{"compound": "clean W(110)", "system": "bis(tert-butylimido)bis(dimethylamido)molybdenum adsorbed on a full inhibitor layer of butanethiol (bound by BuSH → C4H9* + S* + ½ H2; 2.7 per nm²), less one molecule per cell,, 1.48 nm² cell", "method": "r2SCAN+rVV10", "shortest distance from the molecule's H to the surface's W [Å]": 2.50, "height of the precursor's Mo above the undisturbed layer's top heavy atom [Å]": 0.5, "net Bader charge of the adsorbed molecule [e]": -0.06}